Calculated properties

According to DFT-r2SCAN, the (110) surface of SnSi2Ge3 (space group C2/m) (7.9 Å film, hydrogen-capped) has a surface energy referenced to the bulk and molecular H$_2$ of 0.237 J m⁻².
At the HSE06+D3(BJ) level, Pd1 Pt2 Se3 Te3 (space group P31m) shows a calculated VBM–CBM gap of 0.00 eV.
At the SevenNet-0 (machine-learned potential) level, Bi1 In4 O8 Sb3 (space group R$\bar{3}$m) shows a volume of 16.8 Å³ per atom.
At the DFT-PBEsol level, a neutral Ni vacancy (site 3 of 3) in Ni5Si (space group Cmmm) (36-atom cell) shows an average outward displacement of the defect's nearest neighbors of -0.037 Å and a maximum atomic displacement in the host lattice of 0.194 Å.